Task: estimate the HSE06 result for a vacant indium site in InZnAgSe<sub>3</sub> (Cm) (remark: further charges may be stable).
Answer: transition level ε(+/-) measured from the VBM 0.36 eV, transition level ε(+/-) measured down from the CBM 0.59 eV, transition level ε(-/2-) measured from the VBM 0.61 eV and transition level ε(-/2-) measured down from the CBM 0.34 eV